First-principles data

Compound	Symmetry	Functional	Remark	Result
KO3Cl phase II	R3m	r2SCAN+D3(BJ)-ATM	-	hole mass (harmonic mean over directions) 2.366 m_e; highest zone-centre vibration of the computed cell 972.7 cm⁻¹
Ga3Al2As4P	Cm	DFT (LDA)	-	hole mass (harmonic mean over directions) 0.172 m_e; energy of mixing from Ga3Al2P5 and Ga3Al2As5 in the Cm structure 4.867 meV/atom
orthorhombic Sb2SeSI2	Pmc21	PBE+D3	-	hole mass (harmonic mean over directions) 0.709 m_e; energy of mixing from SbSeI and SbSI in the Pnma structure 3.790 meV/atom
orthorhombic ordered Hf0.125Zr0.125Ti0.75O2	Pmmm	TPSS	-	hole mass (harmonic mean over directions) 2.276 m_e
monoclinic ordered BiSBr0.25Cl0.75	Pm	PBE+D3	-	hole mass (harmonic mean over directions) 0.722 m_e
ScInAl2O6	R3	PW91	doubtful	hole mass (harmonic mean over directions) 4.546 m_e
orthorhombic CdLi5NaBr8	Immm	PBE+D3(BJ)	doubtful	hole mass (harmonic mean over directions) 1.311 m_e
orthorhombic ordered Cd0.75Zn0.25S0.5Te0.5	Cmm2	DFT-PBE	-	hole mass (harmonic mean over directions) 0.184 m_e